Computed values

With r2SCAN meta-GGA, we obtain for the Nb-Pt compound Nb2Pt3 (Immm) a mean Bader atomic volume of niobium of 12.8 Å3 and a mean Bader atomic volume of platinum of 18.2 Å3.
With r2SCAN meta-GGA, we obtain for the Sr-Fe-Al compound SrFe2Al3 (Cmcm) a mean Bader atomic volume of strontium of 20.1 Å3, a mean Bader atomic volume of iron of 21.8 Å3 and a mean Bader atomic volume of aluminum of 16.1 Å3.
Calculations on NaTaTeO6 (P-31c) with r2SCAN meta-GGA yield a mean Bader atomic volume of sodium of 9.0 Å3, a mean Bader atomic volume of tantalum of 9.2 Å3, a mean Bader atomic volume of tellurium of 8.6 Å3 and a mean Bader atomic volume of oxygen of 15.8 Å3.
Calculations on the La-Pt-Au compound La5Pt2Au2 (Cmce) with r2SCAN meta-GGA yield a mean Bader atomic volume of lanthanum of 23.5 Å3, a mean Bader atomic volume of platinum of 30.6 Å3 and a mean Bader atomic volume of gold of 35.9 Å3.
Calculations on the cesium lead sulfide Cs5PbS4 (Pmmn) with r²SCAN+rVV10 yield a mean Bader atomic volume of cesium of 40.9 Å3, a mean Bader atomic volume of lead of 28.9 Å3 and a mean Bader atomic volume of sulfur of 41.4 Å3.
Calculations on B2 cesium fluoride with r2SCAN meta-GGA yield a mean Bader atomic volume of cesium of 30.5 Å3 and a mean Bader atomic volume of fluorine of 17.5 Å3.
With r²SCAN+rVV10, we obtain for the silver aluminum selenide Ag3AlSe3 (P21/c) a mean Bader atomic volume of silver of 20.4 Å3, a mean Bader atomic volume of aluminum of 6.3 Å3 and a mean Bader atomic volume of selenium of 31.2 Å3.
Calculations on YCo2Sb2 (P4/nmm) with r2SCAN meta-GGA yield a mean Bader atomic volume of yttrium of 16.2 Å3, a mean Bader atomic volume of cobalt of 15.3 Å3 and a mean Bader atomic volume of antimony of 23.5 Å3.
Calculations on BaIn2Sb4 (Pnma) with r²SCAN+rVV10 yield a mean Bader atomic volume of barium of 29.0 Å3, a mean Bader atomic volume of indium of 25.4 Å3 and a mean Bader atomic volume of antimony of 37.0 Å3.
With r²SCAN+rVV10, we obtain for C10H8Cl2N2OSV (P-1) a mean Bader atomic volume of chlorine of 31.9 Å3.
Calculations on the yttrium nickel iridium phosphide Y2NiIr3P4 (P-4m2) with r2SCAN meta-GGA yield a mean Bader atomic volume of yttrium of 14.3 Å3, a mean Bader atomic volume of nickel of 12.6 Å3, a mean Bader atomic volume of iridium of 19.2 Å3 and a mean Bader atomic volume of phosphorus of 14.9 Å3.
Calculations on the holmium osmium boride Ho2OsB6 (Pbam) with r2SCAN meta-GGA yield a mean Bader atomic volume of holmium of 13.0 Å3, a mean Bader atomic volume of osmium of 15.9 Å3 and a mean Bader atomic volume of boron of 8.8 Å3.
With r2SCAN meta-GGA, we obtain for the Ti-Pt-Cu-Ga compound TiPtCuGa (F-43m) a mean Bader atomic volume of titanium of 9.5 Å3, a mean Bader atomic volume of platinum of 21.7 Å3, a mean Bader atomic volume of copper of 13.0 Å3 and a mean Bader atomic volume of gallium of 12.9 Å3.
Calculations on LaFe4Ge6 (I-42m) with r2SCAN meta-GGA yield a mean Bader atomic volume of lanthanum of 19.9 Å3, a mean Bader atomic volume of iron of 12.1 Å3 and a mean Bader atomic volume of germanium of 18.1 Å3.
Calculations on the Ti-Ni-Rh-Au compound TiNiRhAu (Pmmm) with r2SCAN meta-GGA yield a mean Bader atomic volume of titanium of 9.2 Å3, a mean Bader atomic volume of nickel of 11.9 Å3, a mean Bader atomic volume of rhodium of 16.5 Å3 and a mean Bader atomic volume of gold of 18.4 Å3.
With r2SCAN meta-GGA, we obtain for the cesium platinum oxide CsPt4O8 (R-3m) a mean Bader atomic volume of cesium of 36.9 Å3, a mean Bader atomic volume of platinum of 14.4 Å3 and a mean Bader atomic volume of oxygen of 13.1 Å3.
With r2SCAN meta-GGA, we obtain for RbNa(BF4)2 (R-3m) a mean Bader atomic volume of rubidium of 24.6 Å3, a mean Bader atomic volume of sodium of 8.6 Å3, a mean Bader atomic volume of boron of 1.0 Å3 and a mean Bader atomic volume of fluorine of 14.7 Å3.
Calculations on C7H15NaO7Te (P21) with r²SCAN+rVV10 yield a mean Bader atomic volume of sodium of 8.3 Å3, a mean Bader atomic volume of hydrogen of 3.9 Å3, a mean Bader atomic volume of carbon of 10.6 Å3, a mean Bader atomic volume of oxygen of 17.1 Å3 and a mean Bader atomic volume of tellurium of 21.7 Å3.
With r2SCAN meta-GGA, we obtain for Mg3ZnGa2 (Cmmm) a mean Bader atomic volume of magnesium of 6.6 Å3, a mean Bader atomic volume of zinc of 27.5 Å3 and a mean Bader atomic volume of gallium of 30.4 Å3.
Calculations on the ytterbium aluminum silicide Yb2AlSi2 (P4/mbm) with r2SCAN meta-GGA yield a mean Bader atomic volume of ytterbium of 16.1 Å3, a mean Bader atomic volume of aluminum of 16.6 Å3 and a mean Bader atomic volume of silicon of 25.4 Å3.
With r2SCAN meta-GGA, we obtain for the francium ruthenium fluoride Fr2RuF6 (P-3m1) a mean Bader atomic volume of francium of 37.4 Å3, a mean Bader atomic volume of ruthenium of 10.4 Å3 and a mean Bader atomic volume of fluorine of 15.5 Å3.
With r2SCAN meta-GGA, we obtain for MoPt2-type VPt2 a mean Bader atomic volume of vanadium of 9.4 Å3 and a mean Bader atomic volume of platinum of 17.1 Å3.
Calculations on Li2Sb(CO3)(PO4) (P21/m) with r2SCAN meta-GGA yield a mean Bader atomic volume of lithium of 3.6 Å3, a mean Bader atomic volume of antimony of 19.6 Å3, a mean Bader atomic volume of carbon of 3.4 Å3, a mean Bader atomic volume of phosphorus of 2.8 Å3 and a mean Bader atomic volume of oxygen of 16.7 Å3.
With r2SCAN meta-GGA, we obtain for the strontium magnesium gallium germanide Sr2MgGa4Ge3 (P-4m2) a mean Bader atomic volume of strontium of 20.3 Å3, a mean Bader atomic volume of magnesium of 7.7 Å3, a mean Bader atomic volume of gallium of 24.0 Å3 and a mean Bader atomic volume of germanium of 26.7 Å3.
Calculations on vacancy-ordered double perovskite Rb2ZrCl6 (Fm-3m) with r²SCAN+rVV10 yield a mean Bader atomic volume of rubidium of 27.7 Å3, a mean Bader atomic volume of zirconium of 11.4 Å3 and a mean Bader atomic volume of chlorine of 31.2 Å3.
Calculations on the Pd-In compound Pd5In2 (Pnma) with r2SCAN meta-GGA yield a mean Bader atomic volume of palladium of 16.7 Å3 and a mean Bader atomic volume of indium of 14.9 Å3.
With r²SCAN+rVV10, we obtain for Cs2CuSb (Cmcm) a mean Bader atomic volume of cesium of 40.5 Å3, a mean Bader atomic volume of copper of 26.1 Å3 and a mean Bader atomic volume of antimony of 49.1 Å3.
Calculations on K2NiWO2(PO4)2 (P41212) with r²SCAN+U yield a mean Bader atomic volume of potassium of 19.7 Å3, a mean Bader atomic volume of nickel of 8.8 Å3, a mean Bader atomic volume of tungsten of 8.8 Å3, a mean Bader atomic volume of phosphorus of 2.8 Å3 and a mean Bader atomic volume of oxygen of 15.3 Å3.
Calculations on RaPdTeO6 (P312) with r2SCAN meta-GGA yield a mean Bader atomic volume of radium of 30.3 Å3, a mean Bader atomic volume of palladium of 11.2 Å3, a mean Bader atomic volume of tellurium of 8.8 Å3 and a mean Bader atomic volume of oxygen of 15.2 Å3.
Calculations on the Ag-Zn-Ga compound Ag4ZnGa (Pmm2) with r2SCAN meta-GGA yield a mean Bader atomic volume of silver of 17.5 Å3, a mean Bader atomic volume of zinc of 14.1 Å3 and a mean Bader atomic volume of gallium of 15.6 Å3.
Calculations on the barium magnesium aluminum antimonide Ba2MgAl2Sb4 (C2/m) with r²SCAN+rVV10 yield a mean Bader atomic volume of barium of 29.3 Å3, a mean Bader atomic volume of magnesium of 7.6 Å3, a mean Bader atomic volume of aluminum of 10.5 Å3 and a mean Bader atomic volume of antimony of 47.3 Å3.
Calculations on the La-Nb-Sn compound LaNb6Sn6 (P6/mmm) with r2SCAN meta-GGA yield a mean Bader atomic volume of lanthanum of 21.9 Å3, a mean Bader atomic volume of niobium of 17.9 Å3 and a mean Bader atomic volume of tin of 25.7 Å3.